Relaxed structures from a DFT study of S on Zn's site at the perfect screw dislocation in ZnS (F-43m)

They can include metastable forms and reference structures, such as a clean host or a free molecule. Learned potentials proposed many of the starting structures, and made any amorphous part.

The defect in the dipole's cell (S289Zn287, charge -2), relaxed in r2SCAN:
576
Lattice="20.1315 -18.6379 1.9058 19.5898 18.6379 -1.9058 0 0 15.2456" pbc="T T T"
S 11.747 8.872 -0.802
Zn 27.18 9.738 -0.805
S 24.967 8.991 -0.663
S 16.151 5.794 -0.565
S 22.762 5.871 -0.577
Zn 13.938 9.667 -0.611
Zn 18.348 6.594 -0.519
S 18.347 8.929 -0.522
Zn 20.544 9.724 -0.535
S 13.937 11.992 -0.538
Zn 22.732 12.847 -0.472
S 20.536 12.058 -0.418
Zn 16.12 12.794 -0.417
S 16.099 15.118 -0.207
S 22.693 15.178 -0.246
Zn 18.274 15.923 -0.174
S 1.891 -0.368 0.11
S 35.074 -0.421 0.146
Zn 37.237 0.386 0.139
Zn 4.067 0.436 0.187
Zn 30.614 0.288 0.269
Zn 11.924 -2.746 0.405
Zn 25.225 -2.608 0.377
S 8.47 -0.351 0.404
S 4.029 2.757 0.43
S 28.578 -0.698 0.471
Zn 32.689 3.436 0.543
Zn 6.218 3.538 0.627
S 27.452 -6.582 0.723
S 30.517 2.633 0.689
S 32.707 5.788 0.714
S 6.216 5.86 0.694
Zn 8.426 6.594 0.94
Zn 28.285 6.587 0.934
Zn 29.682 -5.92 1.096
Zn 9.792 -5.768 1.099
S 10.651 2.671 1.099
S 26.076 5.856 1.117
S 28.283 8.941 1.067
Zn 10.646 9.618 1.102
S 29.728 -3.641 1.185
Zn 10.634 0.346 1.179
Zn 26.121 3.493 1.167
S 12.848 5.766 1.197
S 7.587 -6.555 1.266
S 9.806 -3.433 1.346
Zn 12.862 3.434 1.316
Zn 15.046 6.561 1.33
Zn 21.657 6.626 1.334
S 15.044 8.892 1.306
Zn 23.858 9.745 1.265
S 23.891 2.753 1.405
S 19.455 5.835 1.387
S 21.655 8.965 1.358
Zn 17.237 9.691 1.386
S 23.852 12.083 1.409
S 17.27 2.696 1.472
Zn 19.469 3.499 1.494
S 17.231 12.022 1.484
Zn 19.42 12.82 1.503
Zn 31.846 -2.793 1.599
Zn 5.29 -2.659 1.603
S 15.122 -0.454 1.596
Zn 17.309 0.364 1.685
S 19.387 15.148 1.714
Zn 21.57 15.95 1.69
S 21.793 -0.349 1.769
Zn 24.071 0.418 1.785
S 38.33 -0.394 2.034
Zn 0.784 0.41 2.039
S 19.682 -3.483 2.105
Zn 15.261 -2.758 2.099
S 31.846 -0.487 2.083
S 5.17 -0.352 2.078
Zn 33.976 0.356 2.09
Zn 21.883 -2.657 2.16
S 17.573 -15.927 2.299
Zn 19.756 -15.13 2.281
Zn 19.718 -5.808 2.324
S 13.085 -3.556 2.316
Zn 7.34 0.449 2.313
S 19.745 -12.801 2.408
Zn 21.938 -12.004 2.444
S 21.939 -9.676 2.446
Zn 17.52 -8.949 2.443
S 17.522 -6.618 2.359
S 24.138 -6.554 2.431
S 26.344 -3.428 2.371
S 33.852 2.682 2.406
Zn 15.311 -12.076 2.488
Zn 24.139 -8.877 2.54
Zn 13.104 -5.874 2.544
S 7.331 2.764 2.547
S 15.324 -9.74 2.554
Zn 26.344 -5.739 2.582
Zn 31.585 6.569 2.646
Zn 29.308 3.416 2.662
S 28.555 -9.721 2.767
Zn 10.894 -8.929 2.818
S 29.4 5.797 2.797
S 9.536 5.8 2.88
S 30.795 -6.716 3.012
S 10.899 -6.587 2.958
Zn 28.56 -2.732 2.977
S 27.186 2.651 2.958
Zn 9.535 3.47 2.962
Zn 24.98 6.617 3.048
S 11.745 8.867 3.042
Zn 27.178 9.73 3.001
Zn 11.747 6.544 3.089
S 24.97 8.968 3.14
Zn 6.468 -5.786 3.204
S 11.804 -0.523 3.232
S 16.152 5.789 3.247
S 22.765 5.863 3.222
Zn 13.939 9.66 3.209
Zn 32.959 -5.877 3.281
S 13.964 2.647 3.251
Zn 22.783 3.516 3.3
Zn 18.35 6.589 3.29
S 18.348 8.925 3.288
Zn 20.545 9.72 3.274
S 13.937 11.983 3.287
Zn 22.733 12.846 3.337
Zn 8.593 -2.623 3.404
S 20.571 2.735 3.402
Zn 16.161 3.453 3.36
S 20.538 12.055 3.392
Zn 16.119 12.79 3.401
S 32.959 -3.564 3.506
S 6.421 -3.444 3.459
Zn 13.982 0.307 3.455
Zn 35.116 -2.743 3.627
S 18.423 -0.406 3.614
Zn 20.62 0.399 3.614
S 16.092 15.113 3.617
S 22.696 15.177 3.564
Zn 18.268 15.92 3.644
S 28.539 -0.52 3.735
S 25.106 -0.312 3.702
S 1.889 -0.368 3.927
S 16.372 -3.535 4.022
Zn 18.559 -2.721 3.983
S 35.041 -0.428 3.996
Zn 30.7 0.282 4.005
Zn 4.065 0.438 4.001
Zn 37.21 0.377 3.97
S 22.977 -3.463 4.096
S 20.867 -15.903 4.176
Zn 16.443 -15.165 4.228
Zn 23.053 -15.106 4.246
S 20.818 -6.587 4.244
Zn 11.924 -2.749 4.215
Zn 25.163 -2.554 4.161
S 8.471 -0.353 4.215
S 4.03 2.759 4.244
Zn 18.628 -12.043 4.321
S 18.63 -9.713 4.348
Zn 20.826 -8.913 4.344
Zn 16.409 -5.859 4.26
Zn 23.019 -5.777 4.31
Zn 32.69 3.439 4.348
S 16.436 -12.833 4.377
S 23.043 -12.781 4.353
S 14.215 -6.646 4.439
Zn 6.218 3.543 4.441
Zn 25.239 -11.998 4.492
S 25.235 -9.676 4.464
Zn 14.208 -8.977 4.473
S 27.435 -6.595 4.534
S 30.522 2.628 4.483
S 32.705 5.787 4.524
S 6.218 5.866 4.509
Zn 27.442 -8.912 4.641
S 12.005 -9.722 4.692
Zn 28.273 6.582 4.718
Zn 26.097 3.466 4.798
Zn 8.427 6.608 4.755
Zn 29.664 -5.938 4.881
Zn 9.79 -5.772 4.909
S 29.703 -3.658 4.903
S 10.652 2.67 4.912
S 26.067 5.846 4.933
S 28.279 8.937 4.877
Zn 10.632 9.67 4.926
Zn 10.636 0.345 4.99
S 12.852 5.763 5.016
S 7.586 -6.561 5.075
Zn 12.865 3.43 5.131
Zn 15.051 6.556 5.143
Zn 21.661 6.619 5.131
S 15.05 8.886 5.121
Zn 23.86 9.742 5.061
S 9.806 -3.436 5.156
S 23.862 2.767 5.21
S 19.459 5.829 5.196
S 21.658 8.96 5.165
Zn 17.243 9.687 5.197
S 23.854 12.081 5.215
S 17.272 2.691 5.283
Zn 19.471 3.492 5.297
S 17.238 12.017 5.296
Zn 19.425 12.817 5.314
Zn 31.795 -2.754 5.411
Zn 5.292 -2.658 5.413
S 15.121 -0.458 5.407
Zn 23.827 0.414 5.4
Zn 17.309 0.359 5.492
S 19.393 15.145 5.523
Zn 21.575 15.95 5.5
S 21.648 -0.38 5.572
S 28.409 -0.575 5.829
S 19.656 -3.502 5.918
Zn 15.259 -2.763 5.909
S 5.174 -0.351 5.888
S 38.321 -0.397 5.854
Zn 33.859 0.324 5.93
Zn 0.776 0.41 5.854
Zn 21.853 -2.686 5.954
S 31.697 -0.468 5.982
S 17.566 -15.933 6.114
Zn 19.75 -15.136 6.095
Zn 19.707 -5.823 6.136
S 13.083 -3.559 6.128
Zn 7.342 0.453 6.124
S 19.74 -12.808 6.221
S 17.512 -6.628 6.172
S 24.113 -6.572 6.243
S 26.275 -3.469 6.178
S 33.835 2.668 6.217
Zn 15.31 -12.08 6.3
Zn 21.933 -12.012 6.257
S 21.93 -9.686 6.259
Zn 17.515 -8.957 6.256
S 15.319 -9.745 6.366
Zn 24.13 -8.891 6.353
Zn 13.101 -5.877 6.355
Zn 26.316 -5.772 6.396
S 7.334 2.768 6.358
Zn 29.37 3.417 6.423
Zn 31.577 6.563 6.452
S 28.552 -9.704 6.584
Zn 10.89 -8.933 6.626
S 29.381 5.789 6.597
Zn 28.488 -2.779 6.659
S 9.539 5.808 6.69
S 30.761 -6.651 6.841
S 10.897 -6.59 6.769
S 27.121 2.809 6.8
Zn 9.537 3.476 6.772
Zn 24.965 6.642 6.836
S 11.745 8.887 6.846
Zn 27.178 9.736 6.806
Zn 11.747 6.56 6.897
S 24.967 8.986 6.948
Zn 6.469 -5.786 7.012
S 11.807 -0.523 7.045
S 22.76 5.873 7.036
Zn 13.943 9.667 7.017
Zn 32.948 -5.867 7.09
Zn 26.875 0.539 7.116
S 13.968 2.645 7.064
Zn 22.767 3.531 7.099
S 16.159 5.786 7.06
Zn 18.356 6.587 7.099
S 18.355 8.922 7.1
Zn 20.551 9.718 7.082
S 13.939 11.99 7.089
Zn 22.737 12.844 7.145
Zn 8.595 -2.622 7.214
S 20.565 2.739 7.22
Zn 16.165 3.45 7.173
S 20.543 12.052 7.202
Zn 16.123 12.79 7.207
S 32.922 -3.552 7.311
S 6.423 -3.444 7.269
Zn 13.985 0.305 7.268
Zn 35.09 -2.745 7.442
S 18.4 -0.41 7.439
S 24.814 -0.369 7.431
S 16.097 15.113 7.414
S 22.699 15.176 7.374
Zn 18.272 15.919 7.447
Zn 20.583 0.41 7.454
S 1.894 -0.368 7.735
S 16.366 -3.54 7.837
Zn 18.551 -2.726 7.799
S 35.003 -0.429 7.81
Zn 4.069 0.441 7.811
Zn 37.18 0.373 7.779
S 22.956 -3.462 7.91
S 20.866 -15.903 7.989
Zn 16.429 -15.177 8.039
Zn 11.925 -2.748 8.027
Zn 25.164 -2.637 8.009
S 8.474 -0.351 8.025
Zn 30.353 0.326 8.012
Zn 23.052 -15.102 8.059
Zn 18.623 -12.048 8.133
S 20.815 -6.589 8.058
Zn 16.404 -5.863 8.074
Zn 23.015 -5.78 8.126
S 4.032 2.763 8.055
Zn 32.691 3.437 8.146
S 16.431 -12.842 8.189
S 23.046 -12.775 8.167
S 18.628 -9.717 8.16
Zn 20.824 -8.915 8.157
Zn 25.243 -11.984 8.305
S 25.244 -9.659 8.279
Zn 14.203 -8.982 8.284
S 14.211 -6.651 8.251
S 27.44 -6.553 8.349
S 30.492 2.676 8.299
Zn 6.22 3.549 8.251
S 32.699 5.787 8.332
S 6.222 5.874 8.319
S 11.998 -9.728 8.502
Zn 27.449 -8.877 8.458
Zn 28.288 6.604 8.53
Zn 8.431 6.62 8.563
Zn 9.791 -5.77 8.719
Zn 29.636 -5.758 8.688
S 29.576 -3.435 8.718
S 10.655 2.673 8.722
Zn 26.028 3.605 8.708
S 26.057 5.928 8.749
S 28.283 8.953 8.686
Zn 10.629 9.717 8.714
S 28.218 -0.316 8.825
Zn 10.639 0.347 8.801
S 12.855 5.767 8.82
S 7.587 -6.556 8.886
Zn 12.867 3.434 8.94
Zn 21.66 6.628 8.948
S 15.053 8.89 8.928
Zn 23.861 9.746 8.876
S 9.807 -3.434 8.967
S 23.849 2.791 9.029
S 19.46 5.834 9.012
Zn 15.054 6.559 8.952
S 21.659 8.966 8.98
Zn 17.246 9.688 9.006
S 23.855 12.085 9.029
S 17.273 2.693 9.1
Zn 19.469 3.499 9.117
S 17.24 12.018 9.104
Zn 19.428 12.817 9.123
Zn 5.295 -2.658 9.223
Zn 31.759 -2.732 9.203
S 15.118 -0.457 9.225
Zn 17.302 0.362 9.319
Zn 23.817 0.464 9.326
S 19.395 15.146 9.329
Zn 21.577 15.95 9.308
S 21.654 -0.368 9.399
S 38.325 -0.396 9.649
S 19.658 -3.496 9.733
Zn 15.259 -2.762 9.724
S 5.176 -0.35 9.697
Zn 33.836 0.34 9.742
Zn 0.779 0.412 9.658
Zn 21.853 -2.679 9.781
S 31.654 -0.447 9.803
S 17.559 -15.935 9.925
Zn 19.746 -15.136 9.906
Zn 19.709 -5.819 9.95
S 13.083 -3.557 9.941
Zn 7.344 0.454 9.933
S 19.743 -12.804 10.032
S 17.514 -6.626 9.985
S 26.311 -3.38 10
S 33.826 2.678 10.025
Zn 15.307 -12.081 10.108
Zn 21.936 -12.001 10.068
S 21.943 -9.671 10.07
Zn 17.516 -8.956 10.067
S 24.145 -6.533 10.057
S 15.32 -9.744 10.177
Zn 24.143 -8.861 10.165
Zn 13.103 -5.874 10.167
Zn 26.355 -5.708 10.22
S 7.335 2.77 10.167
Zn 29.398 3.488 10.254
Zn 31.598 6.585 10.266
S 28.558 -9.69 10.39
Zn 10.896 -8.924 10.437
S 29.396 5.837 10.416
Zn 28.41 -2.346 10.546
S 9.54 5.81 10.496
S 10.899 -6.584 10.581
S 30.754 -6.596 10.609
Zn 27.101 0.626 10.647
S 27.149 2.908 10.603
Zn 9.538 3.479 10.581
S 11.743 8.897 10.631
Zn 27.182 9.741 10.623
Zn 11.747 6.569 10.696
Zn 24.961 6.662 10.687
Zn 6.471 -5.784 10.825
S 24.967 8.999 10.77
Zn 13.94 9.675 10.82
Zn 32.951 -5.846 10.887
S 11.807 -0.521 10.858
S 13.969 2.647 10.874
Zn 22.762 3.549 10.941
S 16.158 5.79 10.871
S 22.76 5.884 10.855
Zn 18.354 6.591 10.914
S 18.353 8.926 10.913
Zn 20.549 9.721 10.897
S 13.937 11.999 10.887
Zn 8.596 -2.621 11.025
S 20.568 2.744 11.038
Zn 16.165 3.455 10.987
S 20.541 12.055 11.016
Zn 16.123 12.794 11.012
Zn 22.736 12.846 10.959
S 32.93 -3.532 11.085
S 6.424 -3.443 11.081
Zn 13.985 0.308 11.085
Zn 35.102 -2.739 11.235
S 24.981 -0.288 11.209
S 16.1 15.119 11.215
S 22.696 15.178 11.186
S 18.413 -0.404 11.259
Zn 20.595 0.415 11.293
Zn 18.277 15.922 11.254
S 1.896 -0.368 11.54
Zn 18.557 -2.72 11.617
S 35.03 -0.421 11.587
Zn 4.071 0.44 11.619
Zn 37.204 0.381 11.574
S 16.372 -3.533 11.65
S 22.986 -3.431 11.726
S 20.867 -15.901 11.798
Zn 16.427 -15.174 11.849
Zn 11.925 -2.746 11.84
Zn 25.185 -2.592 11.838
S 8.472 -0.35 11.836
Zn 30.489 0.324 11.809
Zn 23.053 -15.099 11.869
Zn 18.625 -12.043 11.943
S 20.831 -6.574 11.868
Zn 16.41 -5.857 11.886
Zn 23.033 -5.759 11.939
S 4.032 2.761 11.864
S 16.431 -12.838 11.998
S 23.048 -12.771 11.976
S 18.635 -9.71 11.97
Zn 20.831 -8.903 11.967
Zn 32.703 3.45 11.968
Zn 25.245 -11.98 12.115
S 25.248 -9.653 12.088
Zn 14.213 -8.972 12.095
S 14.217 -6.643 12.063
S 30.512 2.678 12.108
Zn 6.22 3.546 12.061
S 32.707 5.797 12.146
S 6.22 5.869 12.128
S 27.46 -6.549 12.156
S 28.339 -0.453 12.209
S 12.007 -9.712 12.314
Zn 27.454 -8.873 12.267
Zn 8.43 6.61 12.372
Zn 28.292 6.608 12.364
Zn 9.793 -5.767 12.533
Zn 29.665 -5.771 12.506
S 10.653 2.674 12.531
S 28.285 8.955 12.503
Zn 10.637 9.679 12.52
S 29.657 -3.47 12.552
Zn 10.636 0.348 12.611
Zn 26.052 3.582 12.568
S 12.852 5.769 12.622
S 26.067 5.912 12.575
S 7.588 -6.553 12.699
Zn 12.864 3.437 12.747
S 15.047 8.896 12.735
Zn 23.857 9.752 12.698
S 9.807 -3.432 12.78
S 23.864 2.796 12.845
S 19.458 5.836 12.826
Zn 15.049 6.565 12.761
Zn 21.657 6.629 12.773
S 21.657 8.967 12.796
Zn 17.241 9.693 12.817
S 23.853 12.089 12.844
S 17.274 2.696 12.913
Zn 19.471 3.501 12.939
S 17.234 12.023 12.914
Zn 19.423 12.821 12.935
Zn 31.809 -2.752 13.021
Zn 5.293 -2.658 13.035
S 15.127 -0.452 13.039
Zn 17.314 0.366 13.141
Zn 23.905 0.466 13.128
S 19.389 15.149 13.142
Zn 21.573 15.95 13.122
S 21.721 -0.354 13.205
S 19.676 -3.484 13.545
Zn 15.262 -2.757 13.537
S 5.173 -0.351 13.509
S 38.336 -0.393 13.451
Zn 0.789 0.413 13.465
Zn 33.926 0.363 13.531
Zn 21.873 -2.667 13.604
S 31.778 -0.455 13.563
S 17.563 -15.929 13.733
Zn 19.749 -15.131 13.715
Zn 7.342 0.45 13.745
S 19.744 -12.801 13.842
S 17.524 -6.618 13.795
Zn 19.719 -5.809 13.761
S 13.086 -3.553 13.752
S 26.372 -3.403 13.801
S 33.845 2.691 13.84
Zn 15.315 -12.073 13.921
Zn 21.937 -11.999 13.878
S 21.943 -9.67 13.881
Zn 17.523 -8.948 13.878
S 24.148 -6.538 13.867
S 15.326 -9.737 13.988
Zn 24.143 -8.865 13.975
Zn 13.106 -5.871 13.98
Zn 26.357 -5.72 14.021
S 7.332 2.766 13.978
Zn 29.41 3.447 14.084
Zn 31.592 6.574 14.084
S 28.558 -9.701 14.198
S 29.396 5.805 14.233
Zn 10.899 -8.922 14.252
S 9.537 5.801 14.308
S 10.901 -6.581 14.393
S 30.774 -6.644 14.418
Zn 27.216 0.431 14.359
S 27.195 2.749 14.381
Zn 9.536 3.472 14.392
Zn 28.611 -2.652 14.478
Zn 11.748 6.549 14.508
Zn 24.963 6.652 14.509
Zn 6.47 -5.783 14.638
Zn 32.958 -5.862 14.701
S 11.804 -0.52 14.667
S 13.963 2.651 14.683
Zn 8.594 -2.621 14.838
S 20.577 2.74 14.849
Zn 16.159 3.459 14.796
Zn 22.781 3.529 14.775
S 32.962 -3.549 14.904
S 6.422 -3.442 14.894
Zn 13.979 0.311 14.892
Zn 35.124 -2.74 15.048
S 25.056 -0.314 15.011
S 18.449 -0.396 15.068
Zn 20.653 0.409 15.114
Zn 18.565 -2.713 15.427
S 16.379 -3.529 15.459
S 23.009 -3.434 15.534
S 20.869 -15.901 15.607
Zn 16.441 -15.163 15.663
Zn 23.054 -15.102 15.678
S 20.834 -6.573 15.679
Zn 16.412 -5.854 15.696
Zn 23.036 -5.757 15.749
S 16.438 -12.829 15.811
S 23.045 -12.776 15.786
Zn 18.63 -12.037 15.755
S 18.637 -9.706 15.782
Zn 20.833 -8.901 15.779
Zn 25.242 -11.992 15.925
S 25.241 -9.668 15.898
Zn 14.211 -8.974 15.907
S 14.219 -6.643 15.873
S 12.006 -9.719 16.127
Zn 27.448 -8.901 16.077
